crystal  space group  method  result
BaAgInF6  P312  r2SCAN shifted to the HSE06 gap  refractive index for 589 nm light polarised normal to the c axis 1.49; refractive index along the c axis at 589 nm 1.48
InUCl5  C2/c  r2SCAN+U  mean atoms-in-molecules (AIM) basin volume for In 32.7 Å3; mean atoms-in-molecules (AIM) basin volume for U 19.2 Å3; mean atoms-in-molecules (AIM) basin volume for Cl 34.8 Å3
RbBe2(BO3)F2  R-3c  DFT-r2SCAN  hole effective mass mh* in the (001) plane 2.3 m_0
Li2(N2H4)(BH4)2  P2_12_12_1  r2SCAN+rVV10 shifted to the HSE06 gap  long-wavelength limit of the optical refractive index n∞ 1.56; electronic contribution to the dielectric constant 2.44; RI at 589 nm 1.58; long-wavelength birefringence 0.034; birefringence at a wavelength of 589 nm 0.035; Abbe's number 55
Cs3Ac3PuO8  R-3m  DFT-r2SCAN  hole effective mass mh* in the (001) plane 3.5 m_0
Zr2V4Ga3C3  C2/c  DFT-r2SCAN  n(Zr 4d) per atom summed over filled states 3.0; occupied Zr 4d band center relative to the Fermi level -2.89 eV; n(V 3d) per atom summed over filled states 3.9; occupied V 3d band center relative to the Fermi level -2.61 eV; n(Ga 4s) per atom summed over filled states 1.0; occupied Ga 4s band center relative to the Fermi level -7.31 eV
CsNdHgTe3  Cmcm  r2SCAN+rVV10  electron effective mass along a 0.22 m_0; electron m* (∥ c) 0.32 m_0; electron effective mass along [010] 0.50 m_0
Sc3Au2Ga3  Cmcm  DFT-r2SCAN  reflectivity at 450 nm 45 %; reflectivity at 550 nm 45 %; reflectivity at 633 nm 51 %; reflectivity at 650 nm 52 %
Ta2IrS6  C2/m  r2SCAN+rVV10  iridium 5d density of states at the Fermi energy per eV per iridium atom 0.059; tantalum 5d density of states at the Fermi energy per eV per tantalum atom 0.39; sulfur 3p density of states at the Fermi energy per eV per sulfur atom 0.060
Cs3KCd2F9  P-3m1  DFT-r2SCAN  volume dependence of the magnetic moment, ∂ln m/∂ln V 0.08; bulk modulus −V(∂P/∂V) 43.7 GPa
rubidium lanthanum tungstate  C2/m  DFT-r2SCAN  single-crystal elastic constant C11 139 GPa; single-crystal elastic constant C12 75.9 GPa; single-crystal elastic constant C13 55.3 GPa; single-crystal elastic constant C22 161 GPa; single-crystal elastic constant C23 58.9 GPa; single-crystal elastic constant C33 164 GPa
C14H11GdN2O11  P-1  r2SCAN+rVV10  single-crystal elastic constant C11 54.0 GPa; single-crystal elastic constant C12 21.9 GPa; single-crystal elastic constant C13 16.4 GPa; single-crystal elastic constant C22 132 GPa; single-crystal elastic constant C23 26.6 GPa; single-crystal elastic constant C33 39.4 GPa